DFT results

Within rev-vdW-DF2, Cu(CH3N(CH2)CH2CH(CH3)O)(dmap) adsorbed on Al/Cu-terminated θ-CuAl2(101) (dmap: 1-dimethylamino-2-propoxide) (remark: the surface itself rearranges; some starts fell apart, so it may be short-lived) is found to have a shortest bond from adsorbate Cu to surface Cu of 2.39 Å, a shortest interfacial Cu–Al bond, adsorbate Cu to surface Al of 2.58 Å, a shortest interfacial C–Al bond, adsorbate C to surface Al of 2.02 Å, a shortest interfacial O–Al bond, adsorbate O to surface Al of 1.78 Å, a shortest interfacial O–Cu bond, adsorbate O to surface Cu of 2.15 Å and a d_max(Cu-N) within the adsorbate of 2.27 Å.